DFT results

[GGA-PBEsol] In₃Ga₂P₂As₃ in Cm, germanium-on-phosphorus substitution (Ge_P) (next to 2 Ga and 2 In), 1 in 6: substitution energy E_sub = 1.16 eV
[r²SCAN] TaVO₅ (tantalum vanadium oxide) in Pnma, zinc-on-vanadium substitution (Zn_V), 1 in 4: substitution energy E_sub = 10.10 eV
[HSE] GaAl₂BAs₄ in Pmm2, germanium-on-gallium substitution (Ge_Ga), 1 in 4 (remark: doubtful: it includes the strain energy of another functional's geometry): substitution energy E_sub = 1.71 eV
[vdW-DF2] diplatinum silicide (Pt₂Si) in I4/mmm, bismuth-on-platinum substitution (Bi_Pt), 1 in 32 (remark: doubtful: it includes the strain energy of another functional's geometry): substitution energy E_sub = 3.60 eV
[r²SCAN] MgCr3VS8 in R3m, Pb substituting for Cr, 1 in 6: substitution energy E_sub = 2.35 eV
[GGA-PBEsol] Na₂HgSnSe₄ (sodium mercury tin selenide) in I4̄, gallium-on-mercury substitution (Ga_Hg), 1 in 4: substitution energy E_sub = -0.40 eV
[r2SCAN+D3(BJ)] intermetallic RuRhZnSn in F4̄3m, silver-on-zinc substitution (Ag_Zn), 1 in 8 (remark: doubtful: it includes the strain energy of another functional's geometry): substitution energy E_sub = 1.45 eV
[TM] intermetallic Pt₃Al in I4/mcm, titanium-on-aluminum substitution (Ti_Al), 1 in 8 (remark: doubtful: it includes the strain energy of another functional's geometry): substitution energy E_sub = -0.93 eV
[r²SCAN] Ni₅SiAs in P4/mmm, gallium-on-arsenic substitution (Ga_As), 1 in 4: substitution energy E_sub = 0.10 eV
[AM05] LiNbO3-type ZnGeO3 in R3c, Rh substituting for Zn, 1 in 8 (remark: doubtful: it includes the strain energy of another functional's geometry): substitution energy E_sub = 3.01 eV
[r²SCAN] Ba₅P₄ (barium phosphide) in Cmce, cesium-on-barium substitution (Cs_Ba) (14-fold site), 1 in 20: substitution energy E_sub = 1.84 eV
[GGA-PBEsol] K₂BeO₂ (potassium beryllium oxide) in P2₁/c, nitrogen-on-oxygen substitution (N_O) (next to 1 Be), 1 in 16: substitution energy E_sub = 5.30 eV
[GGA-PBEsol] Nb3Al2C in P4132, Tl substituting for Al, 1 in 8: substitution energy E_sub = 1.45 eV
[MACE-MPA-0 (machine-learned potential)] SrIrGe2 in C2/c, Ca substituting for Sr, 1 in 8: substitution energy E_sub = 0.03 eV
[r²SCAN] intermetallic Ir₄Cu in I4/m, gold-on-copper substitution (Au_Cu), 1 in 8: substitution energy E_sub = 1.12 eV
[HSE] Ag₃NO₃Se in R3c, phosphorus-on-nitrogen substitution (P_N), 1 in 4 (remark: doubtful: it includes the strain energy of another functional's geometry): substitution energy E_sub = -1.29 eV
[HSE] SrCd₂Ge₂ (strontium cadmium germanide) in I4/mmm, aluminum-on-germanium substitution (Al_Ge), 1 in 10: substitution energy E_sub = -0.10 eV
[N12] orthorhombic CuGeO3 in Pmma, Pb substituting for Ge, 1 in 8 (remark: not the ground state; doubtful: it includes the strain energy of another functional's geometry): substitution energy E_sub = 3.37 eV
[r2SCAN+D3(BJ)] P2Se in P21/m, S substituting for Se, 1 in 8: substitution energy E_sub = -0.25 eV
[WC] Sr₂MnNi₃Ge₄ (strontium manganese nickel germanide) in C222, iron-on-nickel substitution (Fe_Ni) (5-fold site), 1 in 9 (remark: doubtful: it includes the strain energy of another functional's geometry): substitution energy E_sub = 1.08 eV
[GGA-PBEsol] B20 cobalt monosilicide, bismuth-on-cobalt substitution (Bi_Co), 1 in 16: substitution energy E_sub = 8.19 eV
[r²SCAN] CrB-type scandium monosilicide, tantalum-on-scandium substitution (Ta_Sc), 1 in 14: substitution energy E_sub = 0.98 eV
[BEEF-vdW] intermetallic LaPd₄Al in Cmmm, hafnium-on-lanthanum substitution (Hf_La), 1 in 6 (remark: doubtful: it includes the strain energy of another functional's geometry): substitution energy E_sub = 2.13 eV
[GGA-PBEsol] M-type gadolinium tantalate, niobium-on-gadolinium substitution (Nb_Gd), 1 in 4: substitution energy E_sub = 5.34 eV
[GGA-PBEsol] chalcopyrite CuBSe₂ in I4̄2d, indium-on-copper substitution (In_Cu), 1 in 10: substitution energy E_sub = 2.55 eV
[r²SCAN] Ga4PAs3 in Pm, Ge substituting for As (site 5 of 6), 1 in 12: substitution energy E_sub = 1.43 eV
[HSE] Mg₃Sc₂SiO₈ in Cm, bismuth-on-magnesium substitution (Bi_Mg) (site 1 of 3), 1 in 6: substitution energy E_sub = 6.47 eV
[HSE] ordered Mg₁.₅Zn₁.₅La in R3m, nickel-on-zinc substitution (Ni_Zn) (site 1 of 3), 1 in 12 (remark: doubtful): substitution energy E_sub = 0.43 eV
[HSE06+D3(BJ)] Mo₃ReS₆Te₂ in P1, iodine-on-sulfur substitution (I_S) (site 6 of 6), 1 in 12 (remark: doubtful: it includes the strain energy of another functional's geometry): substitution energy E_sub = 1.47 eV
[PET-OMat-S (machine-learned potential)] CdSnGePAs in P1, sulfur-on-arsenic substitution (S_As), 1 in 7: substitution energy E_sub = -0.41 eV
[PET-OMat-S (machine-learned potential)] intermetallic IrRh₄ in R3̄m, silver-on-rhodium substitution (Ag_Rh) (next to 3 Ir and 9 Rh), 1 in 28: substitution energy E_sub = 1.19 eV
[r2SCAN+rVV10] intermetallic MgPt₈ in I4/mmm, silver-on-platinum substitution (Ag_Pt) (next to 1 Mg and 11 Pt), 1 in 24 (remark: doubtful: it includes the strain energy of another functional's geometry): substitution energy E_sub = 0.49 eV